Formula; Space group; Method; Remark; Result
ordered BaAl1.5Ga0.5O4; No. 143; SOGGA11; doubtful; hole mass (harmonic mean over directions) 2.617 m_e
Rb2NaIrCl6; P-3m1; BLYP; -; hole mass (harmonic mean over directions) 3.204 m_e
Ga2Sc3InN6; P1; GGA-PBEsol; doubtful: it relaxed to a cell whose proportions differ from the given one's by over 8%; "hole mass (harmonic mean over directions) 3.249 m_e; energy of mixing from GaIn2N3 and GaSc2N3 in the Imm2 structure -1.609 meV/atom"
Pd2TeSeO6; No. 8; GGA-PBEsol; doubtful; hole mass (harmonic mean over directions) 2.248 m_e